r2SCAN+rVV10 gives the band of the Si-N stretch of NH2 bonded to Ru and Si (one mode per cell) at the reacting site after the step Ru(chd)(CO)3 → Ru(chd)(CO)2* + CO (chd = 1,3-cyclohexadiene) on β-Si3N4(0001) with surface densities of 6.0 nm⁻² for NH2 and 6.0 nm⁻² for NH (1.5 nm² supercell) (remark: not checked against measurements; the product may have lower forms) an infrared intensity (per cell, field normal to the surface) of 43 km/mol.
r2SCAN gives tetragonal Al3Zr [I4/mmm] (D0₂₃ type, tensile loading in the [001] direction under uniaxial stress) a volume change (at 1% tensile strain) of 0.7 %, a volume change (at 2.5% tensile strain) of 1.8 %, a volume change (at 5% tensile strain) of 3.6 %, a volume change (at 7.5% tensile strain) of 5.6 %, a volume change (at 10% tensile strain) of 7.6 % and a volume change (at 12.5% tensile strain) of 9.6 %.
LDA gives monoclinic P21/c HfO2 with 6.25% cation-site Li doping and 4.69% of O sites vacant for charge compensation (fully relaxed Hf30Li2O61 supercell, one special quasi-random structure) (remark: not checked against measurements) a shortest edge of the pseudocubic cell of 5.062 Å, a middle edge of the pseudocubic cell of 5.104 Å and a longest edge of the pseudocubic cell of 5.231 Å.
HSE06 predicts that Ir_{In} in bixbyite In2O3 [Ia-3] (indium site having 6 oxygen neighbours, mean distance 2.18 Å, excess of spin-up over spin-down worth 2 μB at charge +2 and 1 μB at charge +1) (remark: from an extrapolated curve; such barriers missed their lab check, and real ones can be far lower) has a classical capture barrier from the configuration-coordinate curves (electron capture at charge +2) of 0.12 eV.
binary-encounter-Bethe (BEB) theory on G0W0 levels//ωB97X-D3(BJ) gives gaseous SnHI (name: hydridoiodotin) (remark: not checked against measurements) an electron energy at the peak of the ionization cross section of 48 eV.
RPBE//rev-vdW-DF2 gives SiH2I* on Co/Si-terminated CoSi(100) bearing 0.6 pre-adsorbed 1,4-diisopropyl-1,4-diazabutadiene (iPr-dad) molecules per nm² (1.56 nm² cell, iPr-dad: 1,4-diisopropyl-1,4-diazabutadiene) (remark: the same calculation in rev-vdW-DF2 missed its lab check on clean surfaces) a formation energy (against SiH4(g), HI(g) and H2(g)) of -1.70 eV.
rev-vdW-DF2//r2SCAN+rVV10 predicts that the etch step F2(g) → F (on a further Si) + F (on the site's own Si), with the surface's Si-Si (the named bond) and Si-Si parted, and Si-H formed (the first reaction of F2 near the Si-Si back bond of (*Si)2SiF2; once the site has reacted with 1 HF) on Si(111), with one H on each top Si atom (1.15 nm² cell) (remark: not checked against measurements) has an adsorption energy before reaction (negative if bound) of -0.09 eV and a reaction energy (from the separated reactants to the product) of -5.91 eV.
PBE0-D3(BJ)/SMD//B3LYP-D4 predicts that H2O2-mediated cleavage of the Ge–N bond in aqueous solution (O–O bond preserved, oxidised germanium nitride surface modelled as a GeF3-NHGe(OH)3 cluster) (3 additional explicit water molecules, 1 M etchant, associative mechanism) (remark: this method missed its lab check) has a Gibbs energy of the fourth transition state relative to the separated reactants (Ge-O forms and H transfer, 25 °C) of -3.5 kJ/mol, a Gibbs energy of the fourth intermediate relative to the separated reactants (adduct, 25 °C) of -38.7 kJ/mol, a Gibbs energy of the fifth intermediate relative to the separated reactants (adduct, 25 °C) of -39.5 kJ/mol and a Gibbs energy of the product complex relative to the separated reactants (25 °C) of -38.6 kJ/mol.
PBEsol gives a perovskite BaTiO3 supercell of 8 formula units with 1 Ti replaced by Y and 1 H added interstitially (stress-free P1 cell, most stable ordering found, pseudocubic frame with a ≤ b ≤ c) (remark: the same calculation in r2SCAN+rVV10 missed its lab check; the cell is polar, so this may be a frozen ferroelectric's response) a soft-mode frequency along a of 127 cm-1, a soft-mode frequency along b of 137 cm-1, a soft-mode frequency along c of 149 cm-1, a soft-mode share of the ionic permittivity along a of 0.15, a soft-mode share of the ionic permittivity along b of 0.12 and a soft-mode share of the ionic permittivity along c of 0.28.
r2SCAN-D4/SMD//B3LYP-D4 gives the aqueous oxidation of the Si-Si bond of Si(OSiH3)(SiH3)(OH)-SiH3 (a cluster model of silicon with oxygen) by peracetic acid (3 further explicit waters, etchant at 1 mol/L, multistep oxidation) (remark: this method missed its lab check) a Gibbs energy of the second transition state relative to the separated reactants (Si-O forms, Si-Si breaks and O-O breaks, 25 °C) of 38.9 kJ/mol.
HSE06 gives Pt on Ta's site in B-Ta2O5 [C2/c] a distance from the Pt atom to its nearest neighbour, O (charge -5) of 1.95 Å and a displacement of the Pt atom from the lattice site (charge -5) of 1.19 Å.
r2SCAN predicts that an O atom (bonded to 3 In and 1 Zn; 3.22 Å from the defect) at an O vacancy holding one H (charge -1; as H on metal; the missing O was bonded to 2 In and 2 Zn; nearest metals Zn at 1.8 Å, In at 1.9 Å, In at 1.9 Å, Zn at 2.5 Å and Zn at 3.1 Å) in amorphous mixed oxide of indium, gallium and zinc in the atomic proportions 5:1:6 (remark: not checked against measurements; a learned potential made the glass; the structure isn't a minimum in HSE06; metals trap two of the electrons, and in HSE06 such forms are almost never as stable as charge +1; without the cell's charged background, about 0.2 eV higher per unit of positive charge; with the core hole its sign may differ) has an initial-state O 1s binding-energy shift (relative to its element's mean in the defect-free film) of -0.10 eV and an initial-state O 1s binding-energy shift (relative to the same atom without the defect) of -0.35 eV.
harmonic transition-state theory on RPBE//rev-vdW-DF2 gives the Langmuir–Hinshelwood step from Ir(acac)3* and O* to Ir(CH3C(O)CHC(CH2)O)(acac)2* and OH* on Ir(100) (acac: acetylacetonate) (remark: the barrier may be too low, as DFT didn't follow the whole path) a log10 of the forward rate constant in s⁻¹ (200 °C, per site at unit coverages) of 3.9, a log10 of the forward rate constant in s⁻¹ (300 °C, per site at unit coverages) of 5.4, a log10 of the forward rate constant in s⁻¹ (400 °C, per site at unit coverages) of 6.4 and a log10 of the backward rate constant in s⁻¹ (300 °C, per site at unit coverages) of 4.0.
r2SCAN+rVV10 on rev-vdW-DF2 geometries predicts that an ordered monolayer of the alcohol C4H10O (R-OH → RO* + H*, R = butyl, H* on a surface anion) on bare hexagonal La2O3(0001) (2.99 molecules/nm², 2 per cell) (remark: this kind of calculation missed its lab check; such changes were mostly too negative; includes a rearrangement of the surface) has a change in work function on coating (the step in the vacuum level, with no band bending) of -1.03 eV.
r2SCAN+rVV10 gives the etch step (*O)SiF3 + HF(g) + MeOH(g) → *OH + CH3OH(g) + SiF4(g) (HF breaking the last Si-O back bond, with MeOH as the proton's relay; once the site has reacted with 1 HF) on α-quartz SiO2(0001) with 9.7 geminal silanols per nm² (1.44 nm² cell) a change in the cell's outward dipole (after the step, with any gaseous product gone, from the surface before the step) of 0.04 e Å.
HSE06 on r2SCAN geometries gives an O atom (bonded to 1 In, 1 Ga and 1 Zn; 3.67 Å from the defect) at interstitial H (charge -1; as a hydroxyl; nearest metals Zn at 2.5 Å, Zn at 2.6 Å, Ga at 2.7 Å, In at 2.9 Å and Zn at 3.0 Å) in amorphous mixed oxide of indium, gallium and zinc in the atomic proportions 1:1:2 (remark: such values missed their lab check; a learned potential made the glass; metals trap two of the electrons, and in HSE06 such forms are almost never as stable as charge +1; includes a lasting rearrangement of the glass) a quadrupole coupling C_Q of ¹⁷O of 3.24 MHz.